DFT results

compound	space group	functional	result
PbZr3O7	P2_1/m	DFT (r2SCAN)	per-atom electron population of the occupied O(2p) states 4.9; centre of gravity of the occupied O 2p states with respect to the top of the valence band -2.59 eV
Ba2NiRhGa6	R-3m	DFT (r2SCAN)	size of the Ga NMR quadrupolar coupling C_Q 43.7 MHz; Ga NQR frequency ν_NQR (highest line) 22.0 MHz
ThH2I2	R-3m	r2SCAN+rVV10	⟨q_Bader⟩(Th) 2.23 e; ⟨q_Bader⟩(H) -0.59 e; ⟨q_Bader⟩(I) -0.52 e
Ba2CaFeV2F14	C2/c	hybrid DFT (HSE06)	calculated E_g (direct) 2.47 eV
cesium tetrachlorogallate	Pnma	r2SCAN+rVV10	incompressibility 13 GPa
MoZn6	Fm-3m	DFT (r2SCAN)	⟨q_Bader⟩(Mo) 0.10 e; ⟨q_Bader⟩(Zn) -0.02 e
Na2NpF6	P321	r2SCAN+U	formation energy from the elements -3.6 eV/atom
Ag2Mn2GeS6	C2/m	DFT (r2SCAN)	average spin moment per Mn atom including induced moments 3.92 μB